r2SCAN run on Mn at the fcc Cu Σ5 (310)[001] symmetric tilt GB, solute swapped for a Cu atom 1.6 Å from the plane of the boundary, one per 0.81 nm² of boundary area (remark: this method missed its lab check) finished: segregation energy from a substitutional site in bulk Cu (negative if bound) = -0.11 eV